DFT results

We ran rev-vdW-DF2//r²SCAN+rVV10 on the reaction O-H* + O-HfCl3* → (O)2HfCl2* + HCl (later ligand exchange; following O-H* + HfCl4 → O-HfCl3* + HCl; the grafted Hf is bonded to two O and one OH of the surface; one surface proton has also moved) on hydroxylated m-HfO2(001) (7.6 bridging OH nm⁻²) (1.06 nm² surface cell) (remark: not checked against measurements) and found that its reaction energy (to the separated products, at the best site found) is 1.42 eV.